Calculated properties

Formula; Symmetry; Theory; Direction-averaged hole mass m_h (harmonic mean) [m_e]
ordered ZnSe0.5Te0.5; P3m1; revTPSS; 0.254